formula  space group  system  theory  remark  result
beta-WB  Cmcm  (010) surface  RPBE  -  Ead of H using RPBE -0.41 eV
CdTe:P (20% CdSe, [P] = 10^18.5 cm⁻³, growth temperature 1000 °C, anion share 0.3)  -  -  HSE (33% exchange) defect energies with mass action  in holes, at the solubility limit  doping limit in cm⁻³ (log10) 17.43
wurtsalt ZrZnN2(11-20) slab  -  -  band alignment in G0W0 (on r²SCAN's bands)  -  IP (G0W0, most stable surface) 4.99 eV; electron affinity from one-shot GW 1.82 eV
Nb2CH2  #164  -  r²SCAN  -  ρ 7.14 g/cm³; cohesive energy (E_coh) 5.51 eV atom⁻¹; DOS(EF) 0.36 per eV per atom
CeOs4P3  P4/mmm  -  r²SCAN  the magnetic order is undecided  total magnetic moment per atom 0.00 Bohr magnetons per atom
TlAlO2  I-42d  -  HSE06  -  total magnetic moment per atom 0.00 Bohr magnetons per atom
PbBiF5  Pm  element: F, temperature: 800, vacancies: 0  PET-MAD corrected by r²SCAN, by classical dynamics  -  log Dtr (or upper bound) for F in the ideal lattice from DFT-corrected MLIP MD at T = 800 K -5.13 cm²/s; log₁₀ of the 800 K F ionic conductivity σ (defect-free lattice, may be an upper limit) 0.27 log₁₀ of S/cm; activation energy for F diffusion in the perfect crystal from MD with a DFT-corrected potential 0.34 eV
PbCaCl4  #12  -  vdW-DF-cx  -  formation energy -1.91 eV atom⁻¹
PbMgB2O6  #148  -  r²SCAN+rVV10  -  ρ 5.78 g/cm³; E_hull (compound itself excluded from the hull) -19 meV/atom; cohesive energy (E_coh) 5.76 eV atom⁻¹
Pd2Mg2Ac  #164  -  r²SCAN  -  ρ 6.59 g/cm³; E_hull (compound itself excluded from the hull) 141 meV/atom; cohesive energy (E_coh) 3.57 eV atom⁻¹; DOS(EF) 0.31 per eV per atom
Sc2O3  P-3m1  (0001) surface  HSE06, with the vacuum from r²SCAN  -  ionisation potential at the HSE06 level 7.77 eV; depth of the HSE06 conduction band minimum below the vacuum level 2.61 eV
Rh4Hg2B3  Amm2  -  r²SCAN+rVV10  -  cell volume per atom 13.1 Å3/atom
half-Heusler BiPtMn  -  -  PBE  -  cell volume per atom 22.0 Å3/atom
kappa-AlCo3C  #221  -  r²SCAN  -  cell volume per atom 10.3 Å3/atom
aluminium oxybromide  #59  -  r²SCAN+D4  -  calculated energy gap 4.96 eV
ZIF(Zn) with Cl at ligand site 2 and H at sites 4 and 5  -  -  r²SCAN-D4  -  bulk modulus B 7.80 GPa; largest pore cavity diameter d_LCD 10.9 angstrom